When the reaction O-H* + HfCpCl3 → O-Hf(C5H5)Cl2* + HCl (HfCpCl3 = trichloro(cyclopentadienyl)hafnium) on methylated a-SiO2 slab modeling SiOCH, bearing 2.8 Si-CH3 groups and 1.4 OH groups per nm² (surface cell area 1.45 nm², p = 10 Pa) is calculated with transition-state theory on HSE06-D3(BJ)//r2SCAN+rVV10 (remark: r2SCAN+rVV10 missed its lab check on sticking probabilities; one patch of a glass that a learned potential made; the slab may have a lower form), the log₁₀ of the net reaction rate per surface site (s⁻¹) at 150 °C, side reactions ignored is 3.4, the log₁₀ of the net reaction rate per surface site (s⁻¹) at 250 °C, side reactions ignored is 2.4, the log₁₀ of the net reaction rate per surface site (s⁻¹) at 350 °C, side reactions ignored is 1.7 and the log₁₀ of the net reaction rate per surface site (s⁻¹) at 450 °C, side reactions ignored is 1.3.